DFT results

At the r2SCAN level, the (10-1) surface of monoclinic CsFeSe2 in C2/c, No. 15 shows an E_surf of 0.29 J/m^2.

At the r2SCAN+rVV10 level, the (11-20) surface of rhombohedral AsSb3Th3 in R3c, No. 161 shows an E_surf of 1.21 J/m^2.

At the r2SCAN+D4 level, the (0001) surface of GeSb2Po2Se2 in R-3m shows an E_surf of 0.16 J/m^2.

At the r2SCAN+rVV10 level, the (230) surface of monoclinic CdCuInMgSe4 in Pc, No. 7 shows an E_surf of 0.54 J/m^2.

At the r2SCAN level, the (001) surface of YThCrCoSi4 in Pmmn shows an E_surf of 1.67 J/m^2.

According to r2SCAN, the (0001) surface of rhombohedral BeCo2Ti in R-3m, No. 166 has an E_surf of 2.31 J/m^2.

At the r2SCAN level, the (011) surface of orthorhombic CrRuY in Imma, No. 74 shows an E_surf of 1.53 J/m^2.

At the r2SCAN level, the (010) surface of MnFe2 in Cmcm shows an E_surf of 2.08 J/m^2.

At the r2SCAN+rVV10 level, the (112) surface of orthorhombic AuHg2IrRh2Y2 in Pmmm, No. 47 shows an E_surf of 1.49 J/m^2.

According to r2SCAN+rVV10, the (103) surface of tetragonal Hg2KTe4Tl in I-42m, No. 121 (remark: perhaps lowered by a distortion) has an E_surf of 0.18 J/m^2.

According to r2SCAN, the (01-11) surface of trigonal Co2Pd in P-3m1, No. 164 has an E_surf of 1.62 J/m^2.

According to r2SCAN, the (01-12) surface of NaLi3S2 in P-3m1 has an E_surf of 0.41 J/m^2.

According to r2SCAN, the (101) surface of tetragonal CuMn in P4/mmm, No. 123 has an E_surf of 1.67 J/m^2.

At the r2SCAN level, the (111) surface of TiTaMn6 in Fm-3m shows an E_surf of 1.86 J/m^2.

At the PBEsol level, the (212) surface of Nb2V10Au3Hg in Pmmm shows an E_surf of 2.36 J/m^2.

According to r2SCAN, the (211) surface of tetragonal Cr2GaSn2V3 in I4/m, No. 87 has an E_surf of 1.41 J/m^2.

At the r2SCAN level, the (22-1) surface of monoclinic B5CSi in Cm, No. 8 (remark: may be polar) shows an E_surf of 2.62 J/m^2.

According to r2SCAN, the (001) surface of K8MnGa7O16(OH)4 in P1 (no spin) has an E_surf of 0.10 J/m^2.

At the r2SCAN level, the (10-17) surface of Ta2Mn3Co in R-3m shows an E_surf of 2.95 J/m^2.

According to r2SCAN+U, the (10-1) surface of MnSn(PO4)2 in P21/m has an E_surf of 0.70 J/m^2.

According to r2SCAN, the (10-11) surface of trigonal Co2Mg3Ru in P-3m1, No. 164 has an E_surf of 1.29 J/m^2.

At the r2SCAN level, the (10-17) surface of rhombohedral AlMn3Th2 in R-3m, No. 166 shows an E_surf of 1.47 J/m^2.

According to r2SCAN, the (111) surface of TiMnH in Pmma has an E_surf of 2.03 J/m^2.

According to r2SCAN+rVV10, the (100) surface of triclinic HgIn4Se9Zn2 in P1, No. 1 has an E_surf of 0.58 J/m^2.

According to r2SCAN, the (111) surface of orthorhombic nickel monophosphide in Pbca, No. 61 (no spin) has an E_surf of 1.29 J/m^2.

At the r2SCAN level, the (101) surface of tetragonal Hg2Li4O3 in P4/mmm, No. 123 shows an E_surf of 0.37 J/m^2.

According to r2SCAN+rVV10, the (010) surface of monoclinic In2Se3Tl2 in P21/c, No. 14 has an E_surf of 0.48 J/m^2.

At the r2SCAN level, the (100) surface of orthorhombic FNbO3Sn in Pna21, No. 33 shows an E_surf of 0.46 J/m^2.

According to r2SCAN+U, the (21-30) surface of hexagonal Fe3GaIn2O9 in P63/mcm, No. 193 has an E_surf of 1.34 J/m^2.

At the r2SCAN level, the (132) surface of orthorhombic Fe6GaTi5 in Cmmm, No. 65 (no spin) shows an E_surf of 2.89 J/m^2.

At the r2SCAN+rVV10 level, the (11-20) surface of trigonal ordered GaSe0.75S0.25 in P3m1, No. 156 shows an E_surf of 0.85 J/m^2.

At the r2SCAN+rVV10 level, the (011) surface of orthorhombic MgS4Sb2 in Cmc21, No. 36 shows an E_surf of 0.39 J/m^2.